First-principles data

Q: What does DFT-r2SCAN give for scheelite-type europium(II) molybdate?
A: The largest spin moment on one atom is 6.638 μB.

Q: What does DFT-r2SCAN give for Sb_Sn in GeSi4Sn (I-4m2) (1-in-5 replacement) (remark: doubtful)?
A: The substitution energy is 0.60 eV.

Q: What does SCAN+rVV10 give for neutral Al_P (site 2 of 3) in Al7AsP6 (Imm2) (28-atom supercell, elemental reference states) (remark: doubtful: it includes the strain energy of another functional's geometry)?
A: The formation energy is 4.60 eV.

Task: estimate the rev-vdW-DF2 result for Cd_Sb in Ge2Nb5Sb (Fmmm) (1-in-4 replacement) (remark: doubtful: it includes the strain energy of another functional's geometry).
Answer: substitution energy 1.13 eV

Q: What does BLYP give for the (100) surface of Au3Al2 (Pnma) (17.9 Å film) (remark: doubtful: it includes the strain energy of another functional's geometry)?
A: The surface energy is 0.82 J/m2.

Q: What does DFT-PBEsol give for the CsCl-type LaTl(110) surface (film thickness 5.5 Å)?
A: The work function is 3.02 eV.

Q: What does DFT-HSE06 give for Sn substituting for Al (site 4 of 6) in AgCu3Al6 (P3m1) (1 in 24)?
A: The density of states within about 0.4 eV of the Fermi level is 0.236 states/eV per atom.

Task: estimate the DFT-PBEsol result for NiCuTe (F-43m).
Answer: density of states within about 0.2 eV of the Fermi level 0.505 states/eV per atom, mean Fermi velocity 6.089 10⁵ m/s, shear modulus (Hill average) 22.66 GPa, Young's modulus (Hill average) 63.95 GPa, elastic constant C11 141.2 GPa and elastic constant C12 108.7 GPa

Task: estimate the SOGGA result for the FeMn2Ni(100) surface (I-4m2) (film thickness 7.0 Å) (remark: doubtful).
Answer: density of states within about 0.2 eV of the Fermi level 1.337 states/eV per atom, spin polarisation near the Fermi level -18.04 % and largest spin moment on one atom 3.243 μB

Q: What does DFT-r2SCAN give for a neutral S vacancy (site 3 of 3) in BeY3CrS7 (P63) (24-atom cell, from the pure elements) (remark: not the ground state)?
A: The formation energy is 3.13 eV.

Task: estimate the OFR2 result for AlPdRhZr (I-4m2) (remark: doubtful: the average over energy may be far from the value at the Fermi level itself, and can even change the other way).
Answer: density of states within about 0.4 eV of the Fermi level 0.563 states/eV per atom

Task: estimate the optB88-vdW result for AsBiMg2Rb2 (Imma) (remark: doubtful: it includes the strain energy of another functional's geometry).
Answer: energy of mixing from RbMgAs and RbMgBi in the P4/nmm structure 18.07 meV/atom

Q: What does rVV10 give for a sheet of ilmenite-type SnTiO3 (R-3) (1 layer)?
A: The electron affinity is 3.22 eV.

Task: estimate the PET-OMAD-S (machine-learned potential) result for Hg3Te5Zn2 (Imm2) (remark: without LO-TO splitting).
Answer: highest zone-center phonon frequency 179 cm-1

Task: estimate the r²SCAN+SOC result for Pb_Zr in N4TaTi2Zr (P2/m) (1-in-4 replacement).
Answer: density of states within about 0.4 eV of the Fermi level 0.404 states/eV per atom

Task: estimate the MS-B86bl result for As_Al in Al3Fe2Si (Fd-3m) (1-in-12 replacement).
Answer: density of states within about 0.4 eV of the Fermi level 0.509 states/eV per atom

Task: estimate the DFT-r2SCAN result for Cd6S2Se5Zn (R3m).
Answer: lattice constant a 4.230 Å and lattice constant c 72.98 Å

Q: What does MGGAC give for Au_Pd (next to 3 Ge and 9 Pd) in Ge9Pd25 (P-3) (1-in-25 replacement)?
A: The density of states within about 0.4 eV of the Fermi level is 0.402 states/eV per atom.

Q: What does SCAN give for GeNSc6Sn (F-43m) (remark: doubtful: it includes the strain energy of another functional's geometry)?
A: The energy of mixing from Sc6Sn2N and Sc6Ge2N in the Fm-3m structure is 9.593 meV/atom.

Task: estimate the DFT (LDA) result for Ge_Ga in Ga2MgN4Si (I-42m) (1-in-10 replacement) (remark: doubtful: it includes the strain energy of another functional's geometry).
Answer: substitution energy 2.68 eV

Task: estimate the DFT-r2SCAN result for Br_Te in Cd3SSeTe (Cc) (1-in-6 replacement).
Answer: lattice constant a 13.14 Å, lattice constant b 7.599 Å, lattice constant c 8.373 Å, mean distance from the doped site to its 4 nearest neighbours 2.927 Å and change in volume per atom 0.747 %

Q: What does vdW-DF2 give for the Ni2Pd(10-10) surface (P-3m1) (film thickness 9.0 Å)?
A: The net magnetic moment is 0.54 μB/atom.

Task: estimate the DFT-PBEsol result for the Au5Ta(110) surface (C2/m) (film thickness 8.3 Å).
Answer: work function 5.03 eV

Q: What does DFT-r2SCAN give for Ag_Au in AuMg4Zn3 (R-3m) (1-in-4 replacement)?
A: The lattice constant a is 4.618 Å, the lattice constant c is 22.57 Å, the mean distance from the doped site to its 8 nearest neighbours is 2.839 Å and the change in volume per atom is 0.264 %.

Q: What does HSE06+D3(BJ) give for GeTaTe4 (Cmc2_1)?
A: The calculated band gap is 0.00 eV.

Task: estimate the r²SCAN+D3(BJ) result for Hf3Se7TeZr (P3m1).
Answer: lattice constant a 3.774 Å and lattice constant c 25.13 Å

Q: What does DFT-r2SCAN give for the Cd6SSe5(10-10) surface (P31m) (film thickness 12.8 Å)?
A: The ionization energy is 6.11 eV.

Task: estimate the PET-OMAD-S (machine-learned potential) result for Nb2S5 (C2/c).
Answer: bulk modulus 34 GPa

Task: estimate the DFT-r2SCAN result for Al4Co3FeMn4 (I4mm) (remark: doubtful: it relaxed to a cell whose proportions differ from the given one's by over 8%).
Answer: formation energy -0.23 eV/atom

Task: estimate the DFT-PBEsol result for HfMo2O12TiZr2 (P1).
Answer: largest spin moment on one atom 1.523 μB and energy of mixing from ZrTiMoO6 and HfZrMoO6 in the Cm structure -1.479 meV/atom

Q: What does DFT (LDA) give for a sheet of SnGeS3 (P21/c) (2 layers)?
A: The electron affinity is 4.02 eV.

Task: estimate the rVV10 result for a two-dimensional (2D) nanosheet of dehydroxylated pyrophyllite (Al2O11Si4) (1L nanosheet).
Answer: ionization energy 7.07 eV